first intermediate in the aqueous cleavage of the Si-H bond of Si(BH3⁻)(SiH3)(OH)-H (a cluster model of silicon with boron) by OH⁻, 3 further explicit waters, etchant at 1 mol/L, associative path; at this point: adduct by B3LYP-D4/C-PCM (remark: continuum solvation is poor at so high a charge) -> Si-H distance (bond to the leaving group) 1.499 Å
intermediate in the insertion channel leading to SiH$_{3}$SiCl$_{3}$ in the gas-phase SiHCl$_{3}$ + SiH$_{2}$ reaction, on the singlet surface, new bonds made with the old ones still present by ωB97X-D3(BJ) -> Si-H distance (bond that the reaction breaks) 1.91 Å, Si-H Mayer bond order (bond that the reaction breaks) 0.26, Si-Si distance (bond that the reaction forms) 2.37 Å, Si-Si Mayer bond order (bond that the reaction forms) 0.69, Si-H distance (bond that the reaction forms) 1.55 Å, Si-H Mayer bond order (bond that the reaction forms) 0.68